compound & symmetry & system & method & remark & result & experiment \\
\hline
BaTi2V2O9 & Pmmn & - & PBE+U & - & highest spin moment of any atom 1.140 μ_B & - \\
PbFe2O4 & Cc & [010], [001] shear strain component = +1.5% & PBE & - & highest spin moment of any atom 3.526 μ_B; total energy per atom referenced to zero strain 0.185 meV atom⁻¹; shear stress 0.212 GPa & - \\
FeNi7Ge4O16 & P-1 & - & PBE+U & - & highest spin moment of any atom 3.740 μ_B & - \\
SrCoC2O6 & C2/m & - & r²SCAN & - & highest spin moment of any atom 2.710 μ_B & - \\
Fe4Ni2C & Fd-3m & - & PBE & - & highest spin moment of any atom 2.700 μ_B & - \\
SrCoMn3O8 & R-3m & - & r²SCAN & - & highest spin moment of any atom 2.950 μ_B & - \\
MnFeAs & P-62m & - & PBEsol & - & highest spin moment of any atom 3.023 μ_B & MnFeAs (Cu2Sb type, P4/nmm): ordered moment 3.6 μB (for Mn, M(II) site, mainly Mn) \\
Na2Ni2B2O7 & Cc & - & r²SCAN & - & highest spin moment of any atom 1.880 μ_B & - \\
LaPrCl6 & P-6 & +2.4% biaxial strain in the (0001) plane, other dimensions held & PBEsol & - & highest spin moment of any atom 1.918 μ_B; total energy per atom referenced to zero strain 5.245 meV atom⁻¹; direction-averaged in-plane stress σip (positive for tension) 1.464 GPa & - \\
CaFeIn4 & Cmcm & - & PBE & - & highest spin moment of any atom 2.250 μ_B & - \\
Li2CoMn3O8 & R3m & (0001)-plane biaxial strain: -1% & BLYP+U & - & highest spin moment of any atom 2.949 μ_B & - \\
O3-lithium titanium disulfide & - & - & PW91 & doubtful & highest spin moment of any atom 0.001 μ_B & - \\
PbBi2RuO6 & R32 & under an applied pressure of 6 GPa & PBE & - & highest spin moment of any atom 1.342 μ_B & - \\
BaY2FeO5 & P4/mbm & - & r²SCAN & - & highest spin moment of any atom 3.550 μ_B & - \\
Cs4CuVF8 & I4/mcm & - & r²SCAN & - & highest spin moment of any atom 2.580 μ_B & - \\
K2AgFeF6 & Fm-3m & - & SCAN & - & highest spin moment of any atom 4.234 μ_B & - \\
CaV2F10 & C2 & - & r²SCAN & - & highest spin moment of any atom 0.960 μ_B & - \\
Nb3VSe8 & P3m1 & - & HSE06 & - & highest spin moment of any atom 1.249 μ_B & - \\
KCrAs2S7 & C2 & (001)-plane biaxial strain: +2.4% & mBJ & - & highest spin moment of any atom 2.694 μ_B & - \\
Mn2Ag5O6 & P-31m & - & PBE+U & - & highest spin moment of any atom 3.880 μ_B & - \\
Cd2Cr3O8 & P-1 & - & r²SCAN & - & highest spin moment of any atom 2.020 μ_B & - \\
Na4BiFe3O8 & R-3m & - & r²SCAN & - & highest spin moment of any atom 4.080 μ_B & - \\
Nb3VO8 & Cmmm & -3% uniaxial strain along [010], other dimensions held & HSE06 & not the ground state; doubtful: the result may have an error that comes from the set-up or the analysis & highest spin moment of any atom 1.740 μ_B & - \\
VHfZrNbO8 & I-4 & under an applied pressure of 4.5 GPa & PBEsol & - & highest spin moment of any atom 1.341 μ_B & - \\